DFT results

Calculations on the reaction O-Si(nPr)(OMe)2* + H2O + H2O → O-Si(nPr)(OH)(OMe)* + MeOH + H2O (co-reactant's ligand exchange; following O-H* + Si(nPr)(OMe)3 → O-Si(nPr)(OMe)2* + MeOH; the grafted Si is bonded to one O of the surface) on low-cristobalite SiO$_{2}$(101) with 4.9 single silanol groups per square nanometre (1.63 nm² cell) with HSE06-D3(BJ)//r2SCAN+rVV10 (remark: r2SCAN+rVV10 missed its lab check on barriers) yield an activation barrier (from the adsorbed state) of 1.46 eV, a transition-state energy (relative to the separated reactants) of 0.27 eV, a reverse barrier (from the adsorbed products) of 1.20 eV and an overall barrier (largest rise from any state to a later one, desorption included) of 1.46 eV. Calculations on the reaction O-H* + GaMe3 → O-GaMe2* + CH4 (GaMe3 = trimethylgallium) on a-Al$_{2}$O$_{3}$ with an OH site density of 7.2 sites/nm² (1.11 nm² cell) with rev-vdW-DF2//r2SCAN+rVV10 (remark: r2SCAN+rVV10 missed its lab check on barriers; includes a surface proton's move; one patch of a glass that a learned potential made; the slab has a lower form) yield an activation barrier (from the adsorbed state) of 0.41 eV. Calculations on the reaction HfCp2Cl2 → HfC10H10Cl* + Cl* (HfCp2Cl2 = dichlorobis(cyclopentadienyl)hafnium) on a-HfO$_{2}$ with an OH site density of 6.7 sites/nm² (1.19 nm² cell) with HSE06-D3(BJ)//r2SCAN+rVV10 (remark: r2SCAN+rVV10 missed its lab check on barriers; one patch of a glass that a learned potential made; the saddle covers only part of the step) yield an activation barrier (from the adsorbed state) of 1.33 eV and a transition-state energy (relative to the separated reactants) of -0.37 eV. With RPBE//r2SCAN+rVV10, we obtain for the reaction BCl3(g) + H* → BCl2* + HCl(g) (exchange with a surface group; the two bonds swap partners) at a surface Si atom that is rebonded to a step on hydrogen-passivated silicon (001) 2×1 surface having SB steps with rebonded edge atoms (4.73 nm² cell) (remark: not checked against measurements) an activation barrier (from the adsorbed state) of 1.55 eV, a transition-state energy (relative to the separated reactants) of 1.81 eV, a reverse barrier (from the adsorbed products) of 0.62 eV and an overall barrier (largest rise from any state to a later one, desorption included) of 1.81 eV. Calculations on the reaction Cl* + H* → HCl(g) (recombinative desorption) at two neighbouring rebonded atoms at a step's foot (Si-Cl and Ge-H) on otherwise Cl-covered Si(001)-(2×1) with SB steps (rebonded) (4.73 nm² cell) with HSE06-D3(BJ)//r2SCAN+rVV10 with a ωB97M-V cluster correction (remark: r2SCAN+rVV10 missed its lab check on barriers; the saddle may be that of another motion) yield an activation barrier of 2.44 eV and a reverse barrier (from the adsorbed products) of 0.06 eV. Calculations on the reaction CH3* + H* → CH4(g) (recombinative desorption) at two bonded surface atoms (Ga-CH3 and N-H) on GaN (11$\bar{2}$0) surface, otherwise clean (1.14 nm² cell) with HSE06-D3(BJ)//r2SCAN+rVV10 (remark: r2SCAN+rVV10 missed its lab check on barriers) yield an activation barrier of 2.13 eV and a reverse barrier (from the adsorbed products) of 1.41 eV. Calculations on the reaction Mo(MeCp)(CO)2(NO) → Mo(MeCp)(CO)2* + NO* (Mo(MeCp)(CO)2(NO) = dicarbonyl(methylcyclopentadienyl)(nitrosyl)molybdenum) on clean (0001) facet of Co (0.84 nm² cell) with r2SCAN+rVV10 (remark: this method missed its lab check on barriers; a higher saddle may lie on the way; other bonds change too) yield an activation barrier (from the adsorbed state) of 0.59 eV and a transition-state energy (relative to the separated reactants) of -2.66 eV. Calculations on the reaction Si-N + CH3OH → Si-OCH3 + H-N of one molecule with one Si-N bond in amorphous Si$_{44}$N$_{62}$H$_{26}$ (a model of SiN:H at 20 at.% H concentration) (at one 1.76 Å bond picked as typical, with the attacked Si bonded to 4 N, and the leaving N to 3 Si at angles of 120° and 122° to the bond) with PBE0-D3(BJ) on r2SCAN+rVV10 geometries (remark: barely checked against measurements; the glass is a bond-switching model; other bonds change too; probably about 0.2 eV too low, to judge by coupled cluster on molecules; the highest of 2 saddles; the attacked bond doesn't fully break; a higher saddle may lie on the way) yield an activation barrier (from the molecule's lowest state beside the bond) of 2.51 eV. With RPBE//r2SCAN+rVV10, we obtain for the reaction AsH2* → AsH* + H* (decomposition of an adsorbed fragment; the group's H moves to a surface As atom that is three or more bonds from its site, and its As atom bonds to a surface Ga atom that is two bonds from its site) at a threefold atom at the trench's edge and the dimer atom that it bears (Ga-AsH2 and As-H) on β2(2×4) GaAs (001) slab with an otherwise bare surface (2.55 nm² cell) (remark: r2SCAN+rVV10 missed its lab check on barriers) an activation barrier of 1.47 eV and a reverse barrier of 0.83 eV. With r2SCAN+rVV10, we obtain for the reaction Hf(NMe2)4 → Hf(NMe2)3* + NMe2* (Hf(NMe2)4 = tetrakis(dimethylamido)hafnium) on amorphous WO3 with 4.1 OH per nm² (a model of tungsten's native oxide) (1.46 nm² cell) (remark: this method missed its lab check on barriers; a lower path may exist; one patch of a glass that a learned potential made) an activation barrier (from the adsorbed state) of 0.31 eV and a transition-state energy (relative to the separated reactants) of -1.65 eV. With ωB97M-V//r2SCAN+rVV10, we obtain for the reaction BCl3(g) + H* → BCl2* + HCl(g) (exchange with a surface group; the two bonds swap partners) at a surface Ge atom on H-covered Ge(001)-2×1 (2.56 nm² cell) (remark: not checked against measurements) an activation barrier (from the adsorbed state) of 1.55 eV, a transition-state energy (relative to the separated reactants) of 1.30 eV, a reverse barrier (from the adsorbed products) of 1.04 eV and an overall barrier (largest rise from any state to a later one, desorption included) of 1.55 eV. Calculations on the reaction Me* → CH2* + H* (ligand's decomposition on a metal; following CH4 → Me* + H) on bare Mo(110) (1.12 nm² cell) with rev-vdW-DF2//r2SCAN+rVV10 yield an activation barrier of 0.65 eV and a reverse barrier of 0.82 eV. With RPBE//r2SCAN+rVV10, we obtain for the reaction IMe → C5H7N2* + H* (by C-H scission; IMe = 1,3-dimethylimidazol-2-ylidene) on bare Ru(0001) (1.01 nm² cell) (remark: r2SCAN+rVV10 missed its lab check on barriers) an activation barrier (from the adsorbed state) of 0.21 eV and a transition-state energy (relative to the separated reactants) of -0.56 eV. Calculations on the reaction TiCl4 → TiCl3* + Cl* on clean TiN(100) (1.16 nm² cell) with optB88-vdW//r2SCAN+rVV10 (remark: r2SCAN+rVV10 missed its lab check on barriers; a structure isn't fully relaxed; the path was followed in a higher electronic state) yield an activation barrier (from the adsorbed state) of 1.20 eV and a transition-state energy (relative to the separated reactants) of -2.80 eV. With RPBE//r2SCAN+rVV10, we obtain for the reaction O-H* + AlMe2(OiPr) → O-AlMe(OiPr)* + CH4 (first ligand exchange) on hydroxylated β-Ga$_{2}$O$_{3}$(010) surface (5.8 terminal OH nm⁻², 5.8 bridging OH nm⁻²) (1.37 nm² cell) (remark: r2SCAN+rVV10 missed its lab check on barriers) an activation barrier (from the adsorbed state) of 0.64 eV, a transition-state energy (relative to the separated reactants) of 0.18 eV and a reverse barrier (from the adsorbed products) of 2.20 eV. With RPBE//r2SCAN+rVV10, we obtain for the reaction H* + H* → H2(g) (recombinative desorption) at two neighbouring top atoms (B-H and Ga-H) on H-covered GaN(0001) (H on three top atoms in four, 1.05 nm² cell) (remark: r2SCAN+rVV10 missed its lab check on barriers) an activation barrier of 1.87 eV and a reverse barrier (from the adsorbed products) of 0.58 eV. With r2SCAN+rVV10, we obtain for the reaction HfCp(NMe2)3 → C11H22HfN3* + H* (by C-H scission, on the surface's metal atoms; HfCp(NMe2)3 = (cyclopentadienyl)tris(dimethylamido)hafnium) on W(110), with half a layer of O in threefold hollows (2×1) (1.13 nm² cell) (remark: this method missed its lab check on barriers; crowded by its periodic images) an activation barrier (from the adsorbed state) of 0.91 eV and a transition-state energy (relative to the separated reactants) of -1.13 eV. With RPBE//r2SCAN+rVV10, we obtain for the reaction N-H* + N-SiH3* → (N)2SiH2* + H2 (later ligand exchange; following N-H* + SiH3(NiPr2) → N-SiH3* + HNiPr2; the grafted Si is bonded to one NH of the surface) on (0001) surface of β-Si$_{3}$N$_{4}$ covered by 6.0 NH$_{2}$ and 6.0 NH per nm² (1.50 nm² cell) (remark: r2SCAN+rVV10 missed its lab check on barriers) an activation barrier of 2.46 eV and a reverse barrier (from the adsorbed products) of 2.20 eV. Calculations on the reaction N-AlEt2* + NH3 → N-AlEt(NH2)* + C2H6 (co-reactant's ligand exchange; following N-H* + AlEt3 → N-AlEt2* + C2H6; the grafted Al is bonded to one N and one NH2 of the surface) on AlN(10$\bar{1}$0) fully covered by NH$_{2}$ on the top Al sites and H on the top N sites, one per site (0.93 nm² cell) with rev-vdW-DF2//r2SCAN+rVV10 (remark: r2SCAN+rVV10 missed its lab check on barriers; a higher saddle may lie on the way) yield an activation barrier (from the adsorbed state) of 1.36 eV, a transition-state energy (relative to the separated reactants) of 0.98 eV and a reverse barrier (from the adsorbed products) of 1.95 eV. Calculations on the reaction NH3(g) + H* → NH2* + H2(g) (exchange with a surface group; the two bonds swap partners) at a surface Si atom on 4H-SiC(0001):H (0.98 nm² cell) with rev-vdW-DF2//r2SCAN+rVV10 (remark: not checked against measurements) yield an activation barrier (from the adsorbed state) of 1.43 eV, a transition-state energy (relative to the separated reactants) of 1.33 eV, a reverse barrier (from the adsorbed products) of 1.86 eV and an overall barrier (largest rise from any state to a later one, desorption included) of 1.43 eV. Calculations on the reaction SiH2Cl2(g) → SiHCl2* + H* (dissociative adsorption) at the two atoms of one dimer (bare Si and bare Si) on clean (2×1)-reconstructed Si$_{0.25}$Ge$_{0.75}$(001) (2.51 nm² cell) with r2SCAN+rVV10 (remark: this method missed its lab check on barriers; one random arrangement of the alloy) yield an activation barrier (from the adsorbed state) of 0.18 eV, a transition-state energy (relative to the separated reactants) of -0.22 eV, a reverse barrier of 2.12 eV and an overall barrier (largest rise from any state to a later one) of 0.18 eV. Calculations on the reaction CH3* + H* → CH4(g) (recombinative desorption) at two bonded surface atoms (Ga-CH3 and N-H) on otherwise clean GaN(10-10), with one Al atom in the nearest like top site that isn't bonded to the site (1.32 nm² cell) with HSE06-D3(BJ)//r2SCAN+rVV10 (remark: r2SCAN+rVV10 missed its lab check on barriers) yield an activation barrier of 2.46 eV and a reverse barrier (from the adsorbed products) of 1.00 eV. With r2SCAN+rVV10, we obtain for the etch step *Cu + *Cl → CuCl(g) (the Cu is an adatom, and takes Cl from the terrace) on Cu(100) + 1.0 Cl nm⁻² (terrace) (1.01 nm² cell) (remark: not checked against measurements; a higher saddle may lie on the way) an activation barrier of 0.23 eV, a reverse barrier (from the adsorbed products) of 0.08 eV and an overall barrier (largest rise from any state to a later one, desorption included) of 3.40 eV. Calculations on the etch step *PH + HI(g) → I (on 1 P) + *PH-H (HI splitting its H-I bond) on InP(100)-(2×2), ending in P dimers with one H each (1.39 nm² cell) with rev-vdW-DF2//r2SCAN+rVV10 (remark: not checked against measurements; a lower path may exist) yield an activation barrier (from the adsorbed state) of 0.75 eV, a transition-state energy (relative to the separated reactants) of 0.44 eV and a reverse barrier of 0.07 eV.